With HISS, we obtain for Sc3Te2S2 in C2/m a computed bandgap of 0.00 eV.
Calculations on CaLa2O6Ti in R-3 (fixed La2PbTiO6 cell) with rSCAN yield a computed bandgap of 3.42 eV.
Calculations on CrN2Ti in C2/m with hybrid DFT (HSE06) (remark: doubtful) yield a computed bandgap of 0.00 eV.
Calculations on PtS6Zr2 in P-3m1 with LAK yield a computed bandgap of 1.08 eV.